Calculated properties

- Pca2₁ Hf0.5Zr0.5O2 with 6.25% Mg on cation sites, compensated by vacancies on 3.12% of O sites, fully relaxed, one Hf15Zr15Mg2O62 special quasirandom structure (SQS), single-domain, x_1 along the long axis and x_3 along P, with P referenced to fluorite: DFT (PBEsol) (remark: not checked against measurements) piezoelectric coefficient e33 -0.77 C m⁻², piezoelectric coefficient e31 -0.66 C m⁻², piezoelectric coefficient e32 -1.10 C m⁻², piezoelectric coefficient e15 0.00 C m⁻², piezoelectric coefficient e24 0.74 C m⁻²
- wurtzite AlN with Be on 4.17% of the cation sites and Sn on 4.17% of the cation sites, stress-free, one quasi-random Al44Be2Sn2N48 cell, single domain: DFT (r2SCAN) (remark: not checked against measurements) piezoelectric coefficient e33 1.45 C m⁻², piezoelectric coefficient e31 -0.56 C m⁻², piezoelectric coefficient e15 -0.29 C m⁻², clamped-film piezoelectric coefficient e31,f -0.96 C m⁻²
- Pca2₁ ZrO2 with 9.38% Be on cation sites, compensated by vacancies on 4.69% of O sites, fully relaxed, one Zr29Be3O61 special quasirandom structure (SQS), single-domain, x_1 along the long axis and x_3 along P, with P referenced to fluorite: DFT (LDA) (remark: not checked against measurements; the polar phase is strongly distorted; a more distorted form of the stress-free polar phase is lower) piezoelectric coefficient e33 -0.02 C m⁻², piezoelectric coefficient e31 0.52 C m⁻², piezoelectric coefficient e32 -0.26 C m⁻², piezoelectric coefficient e15 0.22 C m⁻², piezoelectric coefficient e24 0.64 C m⁻²
- Al,W-codoped polar orthorhombic Hf0.5Zr0.5O2 (Pca2₁) with 12.5% Al and 6.25% W on the cation sites, fully relaxed, one Hf13Zr13Al4W2O64 special quasirandom structure (SQS), single-domain, x_1 along the long axis and x_3 along P, with P referenced to fluorite: DFT (PBEsol) (remark: not checked against measurements) piezoelectric coefficient e33 -2.08 C m⁻², piezoelectric coefficient e31 -3.08 C m⁻², piezoelectric coefficient e32 -2.21 C m⁻², piezoelectric coefficient e15 -0.62 C m⁻², piezoelectric coefficient e24 0.73 C m⁻²